formula & space group & functional & theoretical minimum vertical gap between the valence and conduction bands [eV] \\
\hline
CsVO2 & Pnma & PBE+U & 1.23 \\